crystal & system & theory & remark & result \\
\hline
AlMe3 adsorbed on α-cristobalite SiO2(101) with 4.9 NH2 per nm² & coverage 0.61 per nm², intact & r2SCAN+rVV10 & the surface is metastable, as it has a lower form & deformation energy of the surface 0.32 eV; energy cost of distorting the adsorbate from its free geometry to its adsorbed geometry 0.33 eV; interaction energy of the strained adsorbate and surface in the distortion/interaction analysis -2.18 eV; nonlocal correlation contribution to the adsorption energy (dispersion) -0.28 eV \\
octafluorocyclobutane adsorbed on bare Cu(111) & coverage 1.14 per nm², intact & r2SCAN+rVV10 & - & deformation energy of the surface 0.00 eV; energy cost of distorting the adsorbate from its free geometry to its adsorbed geometry 0.01 eV; interaction energy of the strained adsorbate and surface in the distortion/interaction analysis -0.39 eV; nonlocal correlation contribution to the adsorption energy (dispersion) -0.32 eV \\
SiMe3(OH) adsorbed on hydroxylated monoclinic HfO2(-111), with 2.3 terminal OH and 2.3 bridging OH per nm² & coverage 0.76 per nm², intact & r2SCAN+rVV10 & - & deformation energy of the surface 0.34 eV; energy cost of distorting the adsorbate from its free geometry to its adsorbed geometry 0.15 eV; interaction energy of the strained adsorbate and surface in the distortion/interaction analysis -2.07 eV; nonlocal correlation contribution to the adsorption energy (dispersion) -0.40 eV \\
aniline adsorbed on Ge(100)-(2×1), with one OH and one H on each dimer, and every OH on the same side of the row & coverage 0.78 per nm², intact & r2SCAN+rVV10 & - & deformation energy of the surface 0.07 eV; energy cost of distorting the adsorbate from its free geometry to its adsorbed geometry 0.02 eV; interaction energy of the strained adsorbate and surface in the distortion/interaction analysis -0.88 eV; nonlocal correlation contribution to the adsorption energy (dispersion) -0.27 eV \\
SiH2(NMe2)2 adsorbed on bare Co(0001) & coverage 1.19 per nm², intact & r2SCAN+rVV10 & at best metastable, as a reacted form is lower in r2SCAN+rVV10 & deformation energy of the surface 0.17 eV; energy cost of distorting the adsorbate from its free geometry to its adsorbed geometry 1.75 eV; interaction energy of the strained adsorbate and surface in the distortion/interaction analysis -4.70 eV; nonlocal correlation contribution to the adsorption energy (dispersion) -0.77 eV \\
H$_{2}$ adsorbed on the fluorinated m-ZrO$_{2}$(-111) surface with a surface F density of 18.0 nm⁻² & coverage 0.75 per nm², intact & r2SCAN+rVV10 & the surface is metastable, as it has a lower form & deformation energy of the surface 0.01 eV; energy cost of distorting the adsorbate from its free geometry to its adsorbed geometry 0.00 eV; interaction energy of the strained adsorbate and surface in the distortion/interaction analysis -0.11 eV; nonlocal correlation contribution to the adsorption energy (dispersion) -0.06 eV; ZPE change on adsorption 0.08 eV; top harmonic vibrational wavenumber of the adsorbate 4369 1/cm \\
Zr(NEtMe)4 adsorbed on Si0.5Ge0.5(100)-(2×1), with one Cl on each dimer atom & coverage 0.41 per nm², intact & r2SCAN+rVV10 & the gap nearly closes, so it's sensitive to the cell and method; one random arrangement of the alloy & deformation energy of the surface 0.01 eV; energy cost of distorting the adsorbate from its free geometry to its adsorbed geometry 0.07 eV; interaction energy of the strained adsorbate and surface in the distortion/interaction analysis -0.77 eV; nonlocal correlation contribution to the adsorption energy (dispersion) -0.53 eV \\
SiMe3(NEt2) adsorbed on TiN(111), with a full layer of O in the places of the next N & coverage 1.08 per nm², intact & r2SCAN+rVV10 & an idealized termination; a bond of the surface opens & deformation energy of the surface 1.49 eV; energy cost of distorting the adsorbate from its free geometry to its adsorbed geometry 0.37 eV; interaction energy of the strained adsorbate and surface in the distortion/interaction analysis -3.07 eV; nonlocal correlation contribution to the adsorption energy (dispersion) -0.57 eV \\
Mo(C6H6)2 adsorbed on Si(100)-(2×1), with one H on each dimer atom & coverage 0.85 per nm², intact & r2SCAN+rVV10 & the gap nearly closes, so it's sensitive to the cell and method & deformation energy of the surface 0.00 eV; energy cost of distorting the adsorbate from its free geometry to its adsorbed geometry 0.00 eV; interaction energy of the strained adsorbate and surface in the distortion/interaction analysis -0.57 eV; nonlocal correlation contribution to the adsorption energy (dispersion) -0.45 eV \\
AlCl3 adsorbed on the clean W(110) surface & undissociated, 0.88 molecules/nm² & r2SCAN+rVV10 & at best metastable, as a reacted form is lower in r2SCAN+rVV10 & deformation energy of the surface 0.16 eV; energy cost of distorting the adsorbate from its free geometry to its adsorbed geometry 1.62 eV; interaction energy of the strained adsorbate and surface in the distortion/interaction analysis -4.49 eV; nonlocal correlation contribution to the adsorption energy (dispersion) -0.50 eV; ZPE change on adsorption 0.01 eV; top harmonic vibrational wavenumber of the adsorbate 530 1/cm \\
SiMe3(NMe2) adsorbed on Ru(0001), with a full layer of H in fcc hollows & coverage 0.99 per nm², intact & r2SCAN+rVV10 & - & deformation energy of the surface 0.00 eV; energy cost of distorting the adsorbate from its free geometry to its adsorbed geometry 0.02 eV; interaction energy of the strained adsorbate and surface in the distortion/interaction analysis -0.72 eV; nonlocal correlation contribution to the adsorption energy (dispersion) -0.54 eV \\
CoCp2 adsorbed on hydroxylated anatase TiO2(001), with 4.7 terminal OH per nm² & coverage 0.78 per nm², intact & r2SCAN+rVV10 & the gap nearly closes, so it's sensitive to the cell and method; the real surface's reconstruction is left out & deformation energy of the surface 0.33 eV; energy cost of distorting the adsorbate from its free geometry to its adsorbed geometry 0.17 eV; interaction energy of the strained adsorbate and surface in the distortion/interaction analysis -1.74 eV; nonlocal correlation contribution to the adsorption energy (dispersion) -0.48 eV \\
Hf(NEtMe)4 adsorbed on amorphous Al2O3 with 7.2 F per nm² & coverage 0.45 per nm², intact & r2SCAN+rVV10 & one small patch, and a learned potential made the glass; the surface is metastable, as it has a lower form; a bond of the surface opens & deformation energy of the surface 2.84 eV; energy cost of distorting the adsorbate from its free geometry to its adsorbed geometry 1.94 eV; interaction energy of the strained adsorbate and surface in the distortion/interaction analysis -7.57 eV; nonlocal correlation contribution to the adsorption energy (dispersion) -0.89 eV \\
OH adsorbed on hydroxylated bixbyite In2O3(111), with 3.4 bridging OH per nm² & coverage 0.56 per nm², intact & r2SCAN+rVV10 & a bond of the surface opens & deformation energy of the surface 3.02 eV; energy cost of distorting the adsorbate from its free geometry to its adsorbed geometry 0.00 eV; interaction energy of the strained adsorbate and surface in the distortion/interaction analysis -4.29 eV; nonlocal correlation contribution to the adsorption energy (dispersion) -0.12 eV; ZPE change on adsorption 0.14 eV; top harmonic vibrational wavenumber of the adsorbate 3725 1/cm \\
hexafluoroacetylacetone (enol) adsorbed on Ir(111), with a quarter layer of O in fcc hollows (2×2) & coverage 0.98 per nm², intact & r2SCAN+rVV10 & a bond of the surface opens & deformation energy of the surface 2.32 eV; energy cost of distorting the adsorbate from its free geometry to its adsorbed geometry 4.05 eV; interaction energy of the strained adsorbate and surface in the distortion/interaction analysis -8.25 eV; nonlocal correlation contribution to the adsorption energy (dispersion) -0.85 eV \\
O$_{3}$ on β-Si$_{3}$N$_{4}$(0001) with surface coverages of 6.0 OH/nm² and 6.0 NH/nm² & coverage 0.67 per nm², intact & r2SCAN+rVV10 & the gap nearly closes, so it's sensitive to the cell and method; the surface is metastable, as it has a lower form & deformation energy of the surface 0.02 eV; energy cost of distorting the adsorbate from its free geometry to its adsorbed geometry 0.00 eV; interaction energy of the strained adsorbate and surface in the distortion/interaction analysis -0.41 eV; nonlocal correlation contribution to the adsorption energy (dispersion) -0.16 eV; ZPE change on adsorption 0.03 eV; top harmonic vibrational wavenumber of the adsorbate 1200 1/cm \\
SiMe3(OMe) adsorbed on bare Rh(111) & coverage 1.01 per nm², intact & r2SCAN+rVV10 & - & deformation energy of the surface 0.05 eV; energy cost of distorting the adsorbate from its free geometry to its adsorbed geometry 0.12 eV; interaction energy of the strained adsorbate and surface in the distortion/interaction analysis -1.20 eV; nonlocal correlation contribution to the adsorption energy (dispersion) -0.60 eV \\
2,2,6,6-tetramethyl-3,5-heptanedione (enol) adsorbed on bare Cu2O(111) & coverage 0.81 per nm², intact & r2SCAN+rVV10 & at best metastable, as a reacted form is lower in r2SCAN+rVV10 & deformation energy of the surface 0.44 eV; energy cost of distorting the adsorbate from its free geometry to its adsorbed geometry 0.12 eV; interaction energy of the strained adsorbate and surface in the distortion/interaction analysis -2.14 eV; nonlocal correlation contribution to the adsorption energy (dispersion) -0.76 eV \\
TaCl$_{5}$ on p(2×1)-O/Mo(110), 0.5 ML O in threefold hollows & coverage 0.89 per nm², intact & r2SCAN+rVV10 & at best metastable, as a reacted form is lower in r2SCAN+rVV10 & deformation energy of the surface 0.67 eV; energy cost of distorting the adsorbate from its free geometry to its adsorbed geometry 2.09 eV; interaction energy of the strained adsorbate and surface in the distortion/interaction analysis -4.89 eV; nonlocal correlation contribution to the adsorption energy (dispersion) -0.77 eV; ZPE change on adsorption 0.02 eV; top harmonic vibrational wavenumber of the adsorbate 400 1/cm \\